Within PBEsol, Ni3Al4 (C2/m) is found to have a volume of 14.0 Å³/atom.
Within PET-OMat-S (machine-learned potential), MnNiPI (P3m1) is found to have a volume of 18.6 Å³/atom.